Computed values

bcc Mo(100) under a thin melt-quenched Ta layer, layer of 30 atoms per nm², mean of 2 samples, 159 Å² surface cell by DFT (r2SCAN) (remark: a learned potential made the layer; the bare face reconstructs in this cell) -> mean Mo-Ta bond length between added atoms and substrate 2.94 Å